With r²SCAN+rVV10, we obtain for the etch step (*Si)3SiBr + H2O(g) → (*Si)3Si(OH) + HBr(g) (H2O replacing Br) on Br/Si(111) at a coverage of one Br on every top-layer Si atom (periodic slab with a lateral area of 1.15 nm²) (remark: this method missed its lab check on barriers; a higher saddle may lie on the way) a reaction barrier measured from the adsorbed initial state of 1.60 eV, a TS energy relative to isolated reactants of 1.42 eV and an energy barrier for the back reaction from the adsorbed product complex of 1.67 eV.